Formula, System, Theory, Remark, "Atomic layer deposition window, upper temperature (scanned 50–400 °C) [°C]"
thermal ALD of Ir on Ir(100) using Ir(EtCp)(COD) and N2H4, "doses: 10 Pa for 2 s then 100 Pa for 10 s, with 5 s purges, cod: 1,5-cyclooctadiene", a mean-field microkinetic model on optB88-vdW//rev-vdW-DF2 (worse than guessing on published processes), "this model missed its lab check; the model has no sink for the precursor's carbon, so any that stays limits growth; no sign that the precursor is stable", 400
thermal ALD of Ru on Ru(10-11) using Ru(DMPD)(EtCp) followed by H2O, "doses: 10 Pa for 2 s then 100 Pa for 10 s, with 5 s purges, dmpd: 2,4-dimethylpentadienyl", a mean-field microkinetic model on r²SCAN+rVV10//rev-vdW-DF2 (worse than guessing on published processes), "this model missed its lab check; the model has no sink for the precursor's carbon, so any that stays limits growth; no sign that the precursor is stable", 400
"(0001)-oriented Co coated with Co by thermal ALD (CoCp2, then O2, then NH3)", "doses: 10 Pa for 2 s then 100 Pa for 10 s then 100 Pa for 10 s, with 5 s purges", a mean-field microkinetic model on rev-vdW-DF2 (worse than guessing on published processes), "this model missed its lab check; may miss an oxide, with no Hubbard U; the model has no sink for the precursor's carbon, so any that stays limits growth; no sign that the precursor is stable; the precursor may go on decomposing, so the real window may end far lower; the film may be impure", 400
"thermal ALD of Ni on Ni(111) from Ni(tmeda)Cl2, then NH3, then H2", "doses: 10 Pa for 2 s then 100 Pa for 10 s then 100 Pa for 10 s, with 5 s purges, tmeda: tetramethylethylenediamine", a mean-field microkinetic model on optB88-vdW//rev-vdW-DF2 (worse than guessing on published processes), "this model missed its lab check; the model has no sink for the precursor's carbon, so any that stays limits growth; no sign that the precursor is stable", 400
"thermal ALD of PtSi on Si-terminated PtSi(011) (axes b < a < c) from Pt(CH2CHCH2)2, then Si2H6", "doses: 10 Pa for 2 s then 100 Pa for 10 s, with 5 s purges", a mean-field microkinetic model on r²SCAN+rVV10//rev-vdW-DF2 (worse than guessing on published processes), "this model missed its lab check; growth from the precursor alone may be false; the model has no sink for the precursor's carbon, so any that stays limits growth; no sign that the precursor is stable; saturation is unsure, as dense layers rebuild the surface; the window has gaps; near this end, a gap in growth may be false, as a full layer can jam in the model", 200